DFT results

ωB97M-V/C-PCM//B3LYP-D4 run on aqueous Si-Si bond cleavage of SiH₂-Si by HF plus H₃O⁺, ten-atom silicon cage capped with H, edge site, as on the (100) face (cluster model), associative mechanism, not the lowest pathway located, 3 additional explicit waters, preformed etchant complex at 1 mol/L (remark: this method missed its lab check) finished: ΔG‡(25 °C, largest rise from reactants or any earlier minimum) = 172.0 kJ/mol
LDA on PBEsol geometries run on scandium trialuminide (Al₃Sc) in Pm-3m, cubic, randomly distributed H interstitials, defect-to-lattice-site ratio 5.8:100, DFT site search used to set the initial position (remark: the interstitials may not be on their most stable site) finished: change in energy per interstitial if begun instead on the site that a learned potential chose = 0.05 eV
ωB97M-V//ωB97X-D3(BJ) run on gas-phase reaction WOF₄ + CH₃CH(CH₃)OH → WO(CH₃CH(CH₃)O)F₃ + HF finished: κ_Eck at 100 °C for the highest-lying TS = 1, κ_Eck at 200 °C for the highest-lying TS = 1, κ_Eck at 300 °C for the highest-lying TS = 1, κ_Eck at 400 °C for the highest-lying TS = 1
r²SCAN ΔSCF on r²SCAN+rVV10 geometries run on Ge(100)-(2×1):H,OH with one of each on every dimer and all OH along the same edge of the row, F atom (in ClF, which has no bond to the surface; bonded to Cl; accepting an H bond from O) of reacted ClF3 (split into ClF (with no bond to the surface) and 2 × F (on Ge)), 0.78 nm⁻² coverage (remark: not checked against measurements; other products may be lower; less sure, as electrons probably drifted into a level that the hole pulls down; a charge-transfer final state, so the main line may lie higher) finished: F 1s core-level shift vs. the mean of the 3 F atoms bonded to Cl in gas-phase ClF₃ = -3.62 eV, final-state (screening) contribution to the F 1s binding-energy shift relative to F bonded to Cl in gaseous ClF₃, averaged over 3 such atoms = -3.23 eV
r²SCAN run on hafnium (Hf) in P6₃/mmc, hexagonal, boron interstitial defect (Bᵢ), lowest-energy site, B coordinated by 6 Hf, relative to α-rhombohedral B (remark: this method missed its lab check on heats of solution) finished: E_sol (no ZPE) = -0.66 eV
HSE06 run on V_P near the Al₂O₃/InP(001) interface with In termination, distance into InP from interface 1 of 2.0 Å, interface 1 being the upper (001) face of InP with cation termination, against Al₂O₃, neighbours 4 In (remark: one site in one model) finished: total spin moment in charge state +3 = 0.00 μB, R_min(In-In) across the vacancy (charge +3) = 4.98 Å
r²SCAN run on amorphous Ga-Zn-O with Ga:Zn = 2:1, O atom (bonded to 2 Ga and 1 Zn; 3.79 Å from the defect) at an O vacancy with one H 2.2 Å away (charge -1; as H on metal; the missing O was bonded to 2 Ga and 1 Zn; the metals nearest to the vacant site are Ga at 1.2 Å, Zn at 1.9 Å, Ga at 2.4 Å, Ga at 2.7 Å and Zn at 3.1 Å) (remark: not checked against measurements; a learned potential made the glass; metals trap two of the electrons; without the cell's charged background, about 0.2 eV higher per unit of positive charge; with the core hole its sign may differ) finished: ΔE_B(O 1s, initial state) with respect to the pristine-film O average = -0.53 eV, initial-state O 1s core-level binding energy shift relative to the same atom in the defect-free structure = 0.08 eV
r²SCAN+rVV10//rev-vdW-DF2 run on Al(N(CH₃)₂)2F → Al(N(CH₃)₂)F + N(CH₃)₂ (all species adsorbed, Ni₂Al₃(10-11), Al termination) (remark: this method puts whole depositions too far uphill) finished: reaction energy relative to isolated adsorbed species, without coadsorbate interactions = 0.28 eV
RPBE run on Sn/Cu(111) (single adatom, B step, triangular microfacet) finished: relative energy of the lower-edge step site (terrace = 0) = -0.564 eV
r²SCAN+rVV10 run on bare, unpassivated (10-10) AlN, surface Al atom (bonded to 3 N, and to F of the adsorbate; 0.1 Å below the adsorbate-free surface's top heavy atom) beside intact adsorbed hexafluorobutadiene, 1.08 nm⁻² coverage (remark: at best metastable, as a reacted form is lower) finished: Al-N bond length (min) = 1.78 Å, Al-N bond length (max) = 1.86 Å, Al–F bond length to the adsorbate = 1.95 Å
PBEsol ΔSCF on r²SCAN geometries run on bixbyite indium sesquioxide in Ia-3, cubic, titanium-magnesium pair (TiIn–MgIn), charge 0, on the In site with 6 O at 2.18 Å and the In site with 6 O at 2.13 to 2.23 Å, atom: Ti with 6 O at 1.90 to 2.16 Å, part of the defect (remark: such values missed their lab check, which had only other elements) finished: Ti 2p BE shift referenced to the titanium-on-indium defect with charge +1 = -0.36 eV
r²SCAN run on Pd₂Al₃ in P-3m1, trigonal, D5_13, shear on the (0001) plane in the [-12-10] direction, remaining stresses relaxed to zero (remark: the indices depend on the axes' setting, which may be turned 180° about c from the usual one) finished: stored elastic energy under 1.4% shear deformation = 0.7 meV atom⁻¹, stored elastic energy under 3.5% shear deformation = 4.4 meV atom⁻¹, stored elastic energy under 7% shear deformation = 17.4 meV atom⁻¹, stored elastic energy under 10.5% shear deformation = 38.6 meV atom⁻¹, stored elastic energy under 14% shear deformation = 67.3 meV atom⁻¹, stored elastic energy under 17.5% shear deformation = 101.6 meV atom⁻¹
r²SCAN+rVV10//rev-vdW-DF2 run on CH₃CNHCH on the Co/Si-terminated (110) surface of CoSi₂ (remark: the same calculation in rev-vdW-DF2 missed its lab check) finished: formation energy referenced to gas-phase CH₄, NH₃ and H₂ = 3.03 eV
rev-vdW-DF2 run on otherwise H-terminated Si(001)-2×1, band of the twist of BH2 bonded to two Si (one mode per cell) at the reacting site after the step BH3(g) → BH2* + H* (at neighbouring atoms of two dimers in one row (bare Si and bare Si)), cell area 2.4 nm² (remark: the product may have lower forms) finished: harmonic frequency ω = 539 cm-1
harmonic transition-state theory on optB88-vdW//rev-vdW-DF2 run on the reaction cyclo[CH2CH2CHCHCH]* → CpH* + H* on Al/Cu-terminated θ-CuAl2(101) (remark: the same calculation in rev-vdW-DF2 missed its lab check on barriers) finished: log10(k_f/s⁻¹) at 200 °C = 5.8, log10(k_f/s⁻¹) at 300 °C = 7.1, log10(k_f/s⁻¹) at 400 °C = 8.1, log10 of the reverse rate constant in s⁻¹ at 300 °C, per site at unit coverages = 10.1
HSE06 on r²SCAN geometries run on InGaZnO₄ (space group R3m) doped with 1.4×10²¹ cm⁻³ Ge on 11.1% of the Zn sites, crystalline, Ga and Zn in distinct layers, ordered neutral dopants, lattice constants fixed at pristine r2SCAN values, dopant site symmetry m, SOC neglected (remark: this method missed its lab check) finished: computed host band gap change from the same number of free electrons alone (jellium countercharge, no dopant atoms) = -0.200 eV, absorption-edge upshift ΔE (undoped host + jellium, same electron concentration n) = 1.808 eV, optical effective mass m*_opt of the dopant-free host with as many extra electrons and a uniform neutralizing background = 0.593 m0, intraband plasma frequency of the pure host at equal electron doping with a homogeneous neutralizing background = 2.52 eV
HISS run on anatase titania in I4₁/amd, tetragonal, magnesium on the titanium site (MgTi), total magnetic moment 1 μB for q = +1 and 0 μB for q = 0 (remark: the same atoms are lower as another defect; the host itself traps this carrier about as well; this method missed its lab check) finished: charge-state transition level (+1/0) referenced to the VBM = 1.43 eV, charge-state transition level (+1/0) under the CBM = 3.04 eV
r²SCAN run on Pt2Al3 in P-3m1, free-standing 1.03 nm diameter [10-10] nanowire, 38 atoms per repeat, as Al22Pt16, 300 K, current along the wire (remark: not checked against measurements) finished: ballistic conductance G_b = 4.41 G₀, ballistic conductance per unit area = 0.412 ×10¹⁵ S/m², per-area ballistic conductance ratio (G/A)/(G/A)_bulk = 0.853, electrical conductivity normalized to the bulk value for the same constant relaxation time = 0.426
r²SCAN on HSE06 geometries run on hexagonal lanthanum(III) oxide in P-3m1, trigonal, chromium on the lanthanum site (CrLa), charge state -2, total spin 5/2, approximate point group C1 (remark: this charge is never the stable one; the ground state is unsure) finished: total net spin on chromium atoms = 4.38 electrons, total net spin on lanthanum atoms = 0.18 electrons, total net spin on oxygen atoms = 0.44 electrons
PBEsol on HSE06 geometries run on alpha-quartz silicon dioxide in P3₂21, trigonal, cadmium on the silicon site (CdSi), charge +2, spin 2, about C2 symmetry, nucleus: Si with 4 O at 1.58 to 1.68 Å, 1.68 Å from the atom with the most spin, mean of 4 alike (remark: a lower, rearranged state exists; the ground state is unsure) finished: spin density integrated over the atom's Voronoi cell = -0.011 electrons
r²SCAN run on amorphous In-Ga-O with In:Ga = 1:1, O atom (bonded to 2 In and 1 Ga; to 2 In and 2 Ga without the defect; 2.75 Å from the defect) at an O vacancy holding one H (charge +1; as H on metal; the missing O was bonded to 3 In and 1 Ga; nearest metals In at 2.0 Å, In at 2.1 Å, Ga at 2.4 Å, In at 2.6 Å and In at 3.8 Å) (remark: not checked against measurements; a learned potential made the glass; without the cell's charged background, about 0.2 eV higher per unit of positive charge; with the core hole its sign may differ) finished: ΔE_B(O 1s, initial state) with respect to the pristine-film O average = 0.26 eV, initial-state O 1s core-level binding energy shift relative to the same atom in the defect-free structure = 0.11 eV
r²SCAN run on amorphous In-Ga-Zn oxide (In:Ga:Zn = 3:2:1), In atom (with a share of the trapped electrons; neighbours O at 2.12, 2.24, 2.25, 2.34 and 2.36 Å; nearest metal In at 2.87 Å; 3.97 Å from the defect) at interstitial H (charge -1; as a hydroxyl; nearest metals Ga at 2.3 Å, Zn at 2.6 Å, In at 2.7 Å, Ga at 2.7 Å and Ga at 3.0 Å) (remark: not checked against measurements; a learned potential made the glass; it may ionize in a larger cell; metals trap two of the electrons, and in HSE06 such forms are almost never as stable as charge +1; without the cell's charged background, about 0.2 eV higher per unit of positive charge; with the core hole its sign may differ) finished: ΔE_B(In 1s, initial state) with respect to the pristine-film In average = 0.18 eV, initial-state In 1s core-level binding energy shift relative to the same atom in the defect-free structure = -0.11 eV
r²SCAN run on vacancy on the Si site near the Al₂O₃-on-4H-SiC(0001) interface, 0.8 Å into the 4H-SiC from interface 1, the Si face, (0001), of 4H-SiC against Al2O3, at a site bonded to 3 C + 1 O, Fermi level at the VBM of 4H-SiC, against Si (remark: one site in one model; includes a wider rearrangement of the stack; not checked against measurements) finished: E_f (q = -2) = 10.30 eV
LAK on r²SCAN geometries run on amorphous In-Ga-Zn-O (In:Ga:Zn = 2:1:1), O atom (bonded to 2 In and 2 Zn; 2.74 Å from the defect) at an O vacancy with one H 2.9 Å away (charge -1; as H on metal; the missing O was bonded to 2 In, 1 Ga and 1 Zn; the metals nearest to the vacant site are Ga at 1.6 Å, In at 1.9 Å, Zn at 2.3 Å, In at 2.3 Å and Zn at 3.0 Å) (remark: such values missed their lab check; a learned potential made the glass; it may ionize in a larger cell; metals trap two of the electrons, and in HSE06 such forms are almost never as stable as charge +1) finished: electric quadrupole coupling constant C_Q of the O-17 nucleus = -1.46 MHz